Simulation summary

Calculations on interstitial O adjacent to interstitial O (O_{i}–O_{i}) in monoclinic gallium sesquioxide (defect charge -2, local symmetry Ci) with r2SCAN yield a bond length r(O–O) in the defect center of 1.421 Å and a net integrated spin magnetization of 0 Bohr magnetons. Calculations on a two-atom system of uncharged Hf and W in free space (lowest-energy state found, separate α and β spatial orbitals) with scalar-relativistic r2SCAN yield a net unpaired electron count at an internuclear distance of 0.4 Å of 2, a net unpaired electron count at an internuclear distance of 0.45 Å of 2, a net unpaired electron count at an internuclear distance of 0.6 Å of 0.00, a net unpaired electron count at an internuclear distance of 0.7 Å of 0.00, a net unpaired electron count at an internuclear distance of 0.8 Å of 0.00 and a net unpaired electron count at an internuclear distance of 0.9 Å of 0.00. With ωB97M-V//ωB97X-D3(BJ), we obtain for the gas-phase dissociation GeMe3(NMe2) → GeMe2(NMe2) + CH3 (remark: not checked against measurements) a bond strength (BDE, 0 K) of 3.30 eV. Calculations on an O atom (bonded to 3 In and 1 Zn; 3.38 Å from the defect) (the higher in coupling of 2 such) at interstitial H (charge +1; as a hydroxyl; nearest metals In at 2.3 Å, In at 2.6 Å, Zn at 2.6 Å, In at 2.6 Å and In at 2.8 Å) in amorphous phase of In-Ga-Zn-O with 4:1:1 cation stoichiometry with HSE06 on r2SCAN geometries (remark: such values missed their lab check; a learned potential made the glass) yield a ¹⁷O C_Q of -1.64 MHz. With r2SCAN + Boltzmann transport with electron-phonon scattering, we obtain for LiPdAl2 (Fm-3m) (remark: this method missed its lab check on Hall coefficients for a constant mean free path) a 295 K ordinary Hall coeff. (low field, − for electrons, + for holes) of 1.82 ×10⁻¹⁰ m³/C and a phonon-limited Hall mobility μ_H at 295 K of 32 cm² V⁻¹ s⁻¹. With PBEsol, we obtain for S on Ti's site in rock-salt TiC (Fm-3m) (remark: not checked against measurements) a lowest principal value of the force dipole tensor (positive when it dilates the crystal) of 2.1 eV, a middle principal value of the elastic dipole tensor P_ij (positive = expands the crystal) of 2.1 eV and a largest principal value of the elastic dipole tensor (positive for lattice expansion) of 5.7 eV. Calculations on the reaction Al(CH3CH(CH2)CH3)2(acac)* → Al(CH3CH(CH2)CH3)(acac)* + CH3CH(CH2)CH3* on Al-terminated RuAl(100) (acac: acetylacetonate) with RPBE//rev-vdW-DF2 yield an E_a from the adsorbed reactant of 0.95 eV and a transition-state energy referenced to the vapor-phase reactant of 0.25 eV. With PBEsol, we obtain for Sn diffusing interstitially in A-lanthanum sesquioxide (path: the lowest for long-range travel within one plane, charge 0) (remark: not checked against measurements) a minimum eigenvalue of ΔP_ij = P_ij(saddle) − ⟨P_ij(ground state)⟩, averaged over orientations, P being the elastic dipole tensor (positive for expansion) of -9.5 eV, a second-largest eigenvalue of the migration dipole tensor P_sad − ⟨P_gs⟩, ground state averaged over its orientations, positive sign for dilation of -3.9 eV and a maximum eigenvalue of the elastic dipole difference P_saddle − ⟨P_gs⟩, with ⟨ ⟩ the average over orientations (positive = expansive) of 15.3 eV. With rev-vdW-DF2, we obtain for Zn(dmap) adsorbed on Cu(111) (dmap: 1-dimethylamino-2-propoxide) a maximum C–N bond distance in the adsorbate of 1.49 Å. With r2SCAN ΔSCF on r2SCAN+rVV10 geometries, we obtain for a C atom (in CH3; bonded to 3 H, and to 3 W of the surface) of reacted SiMe3(NHSiMe3) (split into C5H16NSi2 (on W) and CH3 (on W)) on bare W(110) (coverage 0.88 per nm²) (remark: its lab check passed, but had no case like this; other products may be lower) an E_B(C 1s) (E_F = 0, calibrated to one experimental line) of 284.41 eV. Calculations on a Zn atom (bonded to 3 O; to 4 O without the defect; 2.54 Å from the defect) at an O vacancy (charge +2; the missing O was bonded to 1 Ga and 2 Zn; nearest metals Zn at 2.4 Å, Zn at 2.5 Å, Ga at 2.7 Å, In at 2.9 Å and Ga at 3.4 Å) in amorphous phase of In-Ga-Zn-O with 5:1:3 cation stoichiometry with r2SCAN (remark: not checked against measurements; a learned potential made the glass; without the cell's charged background, about 0.2 eV higher per unit of positive charge; with the core hole its sign may differ) yield a Zn 1s XPS binding energy shift (initial-state approximation) referenced to the mean of all Zn sites in the defect-free film of 0.80 eV and a Zn 1s BE shift (initial state only, same atom, defective minus pristine) of 0.93 eV. With rev-vdW-DF2//r2SCAN+rVV10, we obtain for SiH4 on rutile GeO2(110) with a fluorinated surface of 5.6 terminal and 5.6 bridging F per nm² (coverage 0.93 per nm², reacted: split into SiH2F2 (with F2 from the surface, unbound) and H2 (unbound), 2 Si-H bonds opened and 1 H-H bond formed) (remark: not checked against measurements; electrons probably enter the slab's conduction band, so it's sensitive to the cell and method; depends on the slab's thickness; other products may be lower) a ΔE_ads, reactive, from the gas phase (exothermic < 0) of -1.31 eV. With r2SCAN, we obtain for TaN (Fm-3m) (in tension along [111], other stresses relaxed) (remark: in r2SCAN the structure is unstable, or nearly so, even before it's strained) a lateral strain normal to both the tensile axis and [1-10] at 15% elongation of -5.6 %, a lateral strain normal to both the tensile axis and [1-10] at 17.5% elongation of -6.2 %, a lateral strain normal to both the tensile axis and [1-10] at 20% elongation of -6.7 %, a lateral strain normal to both the tensile axis and [1-10] at 22.5% elongation of -7.1 %, a lateral strain normal to both the tensile axis and [1-10] at 25% elongation of -7.4 % and a lateral strain normal to both the tensile axis and [1-10] at 27.5% elongation of -7.6 %. With r2SCAN+rVV10, we obtain for the reaction Si-O + H2O → Si-OH + H-O of one molecule with one Si-O bond in phosphosilicate glass with one P to eight Si (modelled as Si32P4O74) (at one 1.6 Å bond picked as typical, with the attacked Si bonded to 4 O, and the leaving O to 2 Si at an angle of 161° to the bond) (remark: not checked against measurements; the glass is a bond-switching model) a pre-reaction complex (PRC) formation energy from the free gas molecule and the empty glass host of -0.42 eV. With binary-encounter-Bethe (BEB) theory on Hartree-Fock orbitals with an ωB97M-V threshold, we obtain for gaseous SnH2Me (name: dihydrido(methyl)tin) (remark: not checked against measurements) an electron-impact total ionization cross section (TICS) at 8 eV of 0.0222 Å², an electron-impact total ionization cross section (TICS) at 10 eV of 0.424 Å², an electron-impact total ionization cross section (TICS) at 12 eV of 0.900 Å², an electron-impact total ionization cross section (TICS) at 15 eV of 2.06 Å², an electron-impact total ionization cross section (TICS) at 20 eV of 4.11 Å² and an electron-impact total ionization cross section (TICS) at 30 eV of 6.63 Å². Calculations on an ordered monolayer of the thiol C12H26S (R-SH → RS* + H*, R = dodecyl, H* on a surface anion) on clean AlN(10-10) surface with optB88-vdW on rev-vdW-DF2 geometries (remark: this kind of calculation missed its lab check) yield an optimal packing density among 2.59, 3.24 and 4.32 (lowest energy per molecule) of 3.24 molecules/nm². Calculations on an In atom (bonded to 6 O; to 5 O without the defect; 2.75 Å from the defect) at interstitial H (charge -1; as a hydroxyl; nearest metals Zn at 2.3 Å, Zn at 2.4 Å, In at 2.5 Å, In at 2.7 Å and In at 3.3 Å) in amorphous phase of In-Ga-Zn-O with 2:1:2 cation stoichiometry with r2SCAN (remark: not checked against measurements; a learned potential made the glass; metals trap two of the electrons, and in HSE06 such forms are almost never as stable as charge +1; includes a lasting rearrangement of the glass; without the cell's charged background, about 0.2 eV higher per unit of positive charge; with the core hole its sign may differ) yield an In 1s XPS binding energy shift (initial-state approximation) referenced to the mean of all In sites in the defect-free film of 0.10 eV and an In 1s BE shift (initial state only, same atom, defective minus pristine) of -0.25 eV. Calculations on Br overlayer of adatoms on Si-terminated Mo3Si(110) (A = 1.35 nm²) with optB88-vdW//rev-vdW-DF2 (remark: not checked against measurements; the surface itself rearranges; lies above a mixture of thinner and denser layers in rev-vdW-DF2) yield an adlayer formation energy per adsorbate at 9.6/nm², with gas-phase Br2 as the reference state of -1.33 eV. With PBE0-D3(BJ)//ωB97X-D3(BJ), we obtain for the gas-phase dissociative electron attachment e⁻ + SiMe2(SH) → SiMe2⁻ + SH (remark: not checked against measurements) a reaction threshold energy from thermochemistry at 0 K of 2.51 eV. With r2SCAN on HSE06 geometries, we obtain for a Fe substitutional on Hf (FeHf) in baddeleyite-type hafnium(IV) oxide (spin-3 center in the +2 charge state, symmetry close to C1) (remark: a lower, rearranged state exists) a net unpaired spin on all iron atoms combined of 3.44 electrons, a net unpaired spin on all hafnium atoms combined of -0.03 electrons and a net unpaired spin on all oxygen atoms combined of 2.60 electrons. With PBE0-D3(BJ)/SMD//B3LYP-D4 with 12 explicit outer waters, we obtain for the aqueous equilibrium [Cu(H2O)6]²⁺ + C6H5N3 ⇌ [Cu(C6H5N3)(H2O)5]²⁺ + H2O (ligand, in any protonation state: benzotriazole) (remark: the same calculation in ωB97M-V/SMD missed its lab check; the method's mean absolute error on like measurements is 2.2 log units) a log₁₀ K_bind (25 °C) of 2.1. Calculations on an In atom (bonded to 6 O; 3.74 Å from the defect) at an O vacancy holding one H (charge -1; as H on metal; the missing O was bonded to 1 In, 1 Ga and 1 Zn; nearest metals In at 1.5 Å, Ga at 1.7 Å, Zn at 1.9 Å, Zn at 3.4 Å and Zn at 3.4 Å) in low-density non-crystalline InGaZnO4 (mass density 5.24 g/cm³) with r2SCAN (remark: such values missed their lab check, which had only other elements; a learned potential made the glass; metals trap two of the electrons, and in HSE06 such forms are almost never as stable as charge +1) yield a ¹¹⁵In nuclear quadrupole coupling constant (C_Q) of 165 MHz and an EFG asymmetry parameter η of 0.71. With r2SCAN with spin–orbit coupling, we obtain for rock-salt SnAs (Fm-3m) (r2SCAN structure) a mean Fermi velocity v_F of 15.1 ×10⁵ m/s. With CCSD(T)//ωB97X-D3(BJ), we obtain for the gas-phase dissociative electron attachment e⁻ + SnMe4 → SnMe3 + CH3⁻ (remark: not checked against measurements) a reaction threshold energy from thermochemistry at 0 K of 2.96 eV. With ωB97M-V/C-PCM//B3LYP-D4, we obtain for aqueous Si–N bond hydrolysis in the silicon nitride model cluster Si(NHSiH3)3-NH2 with assistance from H2PO4⁻ (3 additional explicit H₂O, etchant at 1 mol L⁻¹, associative reaction path) (remark: this method missed its lab check; ωB97M-V's Si-N barriers are far below those from measured etch rates) a largest free energy barrier at 25 °C measured from the reactants or any preceding on- or off-pathway minimum of 54.6 kJ mol⁻¹ and a log10 k (Eyring, per bond, k in s⁻¹, 25 °C, 1 M etchant) of 3.2. With RPBE on rescaled r2SCAN geometries, we obtain for a free-standing 0.7 nm thick (10-10) film of Ru (P63/mmc) (6 atomic layers, both faces Ru-terminated and cut 0.78 Å above the next layer, with 8.7 H atoms/nm² adsorbed in an ordered layer on the top face, 300 K, current along [1-210]) (remark: not checked against measurements; functionals differ widely on its moments) a width-normalized ballistic conductance of 13.6 G₀/nm, a Sharvin conductance per unit cross section G_Sh/A of 1.48 ×10¹⁵ S/m², a conductance per unit cross section relative to bulk in the ballistic limit of 1.03, a ratio of electrical conductivity to that of the bulk for a common constant relaxation time of 0.697, a relative contribution of the majority spin channel to the total ballistic conductance of 48 % and a ballistic conductance normalized to the clean-film value in the same crystallographic direction of 0.851. With PBEsol, we obtain for (La, Ga)-codoped ZrO2 in the antipolar Pbca structure (3.12% and 3.12% cation substitution, respectively, with compensating vacancies at 1.56% of O sites) (0 GPa, Zr30LaGaO63 quasirandom supercell, single configuration) (remark: not checked against measurements) a minimum pseudocubic lattice parameter of 5.026 Å, a median of the three pseudocubic lattice parameters of 5.084 Å and a longest pseudocubic lattice parameter of 5.246 Å. With r2SCAN, we obtain for the coherent twin boundary on (111) in Cu3Au (Pm-3m) (remark: rough) a dilatation normal to the fault plane of 0.01 Å. Calculations on MgZn2-type Na2Ba (r²SCAN geometry) with PBEsol + Boltzmann transport with a constant mean free path (remark: the same calculation in r2SCAN missed its lab check; a lower, magnetic state may exist) yield a weak-field ordinary Hall coefficient at 295 K with the magnetic field along the a axis of -17.0 ×10⁻¹⁰ m³/C, a low-field ordinary Hall coefficient R_H at 295 K for B ∥ c of -6.16 ×10⁻¹⁰ m³/C and an ordinary ⟨R_H⟩ (295 K, B → 0, orientation average) of -13.4 ×10⁻¹⁰ m³/C. Calculations on polar orthorhombic (Pca21) HfO2 with Ce on 6.25% of the cation sites (biaxially strained (-3%) (111) film, single Hf30Ce2O64 SQS, coherent polarization reversal, O-crossing path through Pbcm (cation planes traversed)) with r2SCAN (remark: not checked against measurements) yield a polarization reversal barrier of 148.0 meV per formula unit, an end-point energy difference of the switching path (final minus initial) at fixed dopant arrangement of 9.3 meV per formula unit and a spontaneous polarisation along c, taken as half the switched charge of 68.5 μC/cm². Calculations on the aqueous cleavage of the Si-Si bond of SiH2F-SiH3 (a cluster model of silicon) by OH⁻ (3 further explicit waters, etchant at 1 mol/L, associative path) with PBE0-D3(BJ)/SMD//B3LYP-D4 (remark: this method missed its lab check) yield a free energy of the pre-reaction complex with respect to the isolated reactants at 25 °C of 39.5 kJ mol⁻¹, a free energy of intermediate 1 (adduct) at 25 °C with respect to the separated reactants of -14.1 kJ mol⁻¹, a ΔG(separated reactants → TS2) for Si–Si bond cleavage at 25 °C of 2.7 kJ mol⁻¹, a Gibbs free energy change at 25 °C from the separated reactants to the second intermediate, with the bond broken and a new group bonded to the central atom of -4.5 kJ mol⁻¹ and a product-complex free energy at 25 °C, referenced to the free reactants of -101.8 kJ mol⁻¹. Calculations on wurtzite AlN with Si on 6.25% of the cation sites and compensating vacancies on 2.08% of the cation sites ((0001) film at 0% biaxial strain, one quasi-random Al44Si3N48 cell, single domain) with LDA (remark: the same calculation in r2SCAN+rVV10 missed its lab check) yield a piezoelectric strain coefficient d33,f of a clamped thin film, normal to the film plane of 4.63 pm/V.